r2SCAN run on monoclinic TaNbAs2O10 [Pm] (remark: doubtful: the result may have an error that comes from the set-up or the analysis) finished: mean distance between the As site and its first-shell neighbors = 1.822 Å